At the Boltzmann equation in the hybrid HSE06 level, BiCu₂Cs₄P (space group Amm2) (temperature: 300) shows a mean frequency-normalised phonon linewidth at 300 K from HSE06 Boltzmann transport of 6.40 %.

At the Boltzmann equation in the hybrid HSE06 level, ScCsBr₄ (space group P2₁/c) (temperature: 300) shows a mean frequency-normalised phonon linewidth at 300 K from HSE06 Boltzmann transport of 10.09 %.

At the Boltzmann equation in the hybrid HSE06 level, CsCuO (space group Cmcm) (temperature: 300) shows a mean frequency-normalised phonon linewidth at 300 K from HSE06 Boltzmann transport of 8.83 %.

According to Boltzmann equation in the hybrid HSE06, NiBiO₃ (space group P1̄) (temperature: 300) has a mean frequency-normalised phonon linewidth at 300 K from HSE06 Boltzmann transport of 3.64 % and a relative weight of the Wigner coherence term in κ_lat at 300 K (BTE with the HSE06 hybrid functional) of 18.13 %.

At the Boltzmann equation in the hybrid HSE06 level, K2MnV2O7 (space group P-421m) (temperature: 300) shows a mean frequency-normalised phonon linewidth at 300 K from HSE06 Boltzmann transport of 9.05 %.

At the Boltzmann equation in the hybrid HSE06 level, Cu₂YGdO₄ (space group R3̄m) (temperature: 300) shows a mean frequency-normalised phonon linewidth at 300 K from HSE06 Boltzmann transport of 1.90 % and a relative weight of the Wigner coherence term in κ_lat at 300 K (BTE with the HSE06 hybrid functional) of 0.85 %.

At the Boltzmann equation in the hybrid HSE06 level, PtFeKO₄ (space group P2/m) (temperature: 300) shows a mean frequency-normalised phonon linewidth at 300 K from HSE06 Boltzmann transport of 2.51 % and a relative weight of the Wigner coherence term in κ_lat at 300 K (BTE with the HSE06 hybrid functional) of 2.28 %.

According to Boltzmann equation in the hybrid HSE06, PdCuO₂ (space group I4₁22) (temperature: 300) has a mean frequency-normalised phonon linewidth at 300 K from HSE06 Boltzmann transport of 0.50 % and a relative weight of the Wigner coherence term in κ_lat at 300 K (BTE with the HSE06 hybrid functional) of 0.28 %.

At the Boltzmann equation in the hybrid HSE06 level, WCs₂O₄ (space group C2/m) (temperature: 300) shows a mean frequency-normalised phonon linewidth at 300 K from HSE06 Boltzmann transport of 26.49 %.

According to Boltzmann equation in the hybrid HSE06, Rb4CaO3 (space group Cc) (temperature: 300) has a mean frequency-normalised phonon linewidth at 300 K from HSE06 Boltzmann transport of 15.19 %.

According to Boltzmann equation in the hybrid HSE06, α-AgMgSb (temperature: 300) has a mean frequency-normalised phonon linewidth at 300 K from HSE06 Boltzmann transport of 6.91 % and a relative weight of the Wigner coherence term in κ_lat at 300 K (BTE with the HSE06 hybrid functional) of 44.91 %.

At the Boltzmann equation in the hybrid HSE06 level, VO (space group Pmmn) (temperature: 300) shows a mean frequency-normalised phonon linewidth at 300 K from HSE06 Boltzmann transport of 0.60 % and a relative weight of the Wigner coherence term in κ_lat at 300 K (BTE with the HSE06 hybrid functional) of 0.00 %.

At the Boltzmann equation in the hybrid HSE06 level, TaAg₂CsTe₃Se (space group Ama2) (temperature: 300) (remark: relaxed again to a volume 10% larger than its try's) shows a mean frequency-normalised phonon linewidth at 300 K from HSE06 Boltzmann transport of 13.79 %.

According to Boltzmann equation in the hybrid HSE06, LaCu₂CmO₄ (space group R3̄m) (temperature: 300, grain: 50) has a mean frequency-normalised phonon linewidth at 300 K from HSE06 Boltzmann transport of 3.02 % and a relative weight of the Wigner coherence term in κ_lat at 300 K (BTE with the HSE06 hybrid functional) of 1.88 %.

According to Boltzmann equation in the hybrid HSE06, MgK₆Cl₈ (space group Cmce) has a mean frequency-normalised phonon linewidth at 300 K from HSE06 Boltzmann transport of 13.76 %.

According to Boltzmann equation in the hybrid HSE06, VSrNaSiO₆ (space group F4̄3m) (temperature: 300, grain: 20) has a mean frequency-normalised phonon linewidth at 300 K from HSE06 Boltzmann transport of 11.47 %.